compound & functional & length of the new niobium–iodine bond in the first reaction product [Å] & Mayer bond order (MBO) of the newly formed Nb–I bond in the first product & Hirshfeld charge q(Nb) in the first product [e] & new H–C bond length in the second product [Å] & Mayer bond order of the second product's new hydrogen–carbon bond \\
\hline
gas-phase protolysis NbCp(CO)4 + HI → NbI(CO)4 + CpH & ωB97X-D3(BJ) & 2.64 & 1.04 & 0.36 & 1.11 & 0.92 \\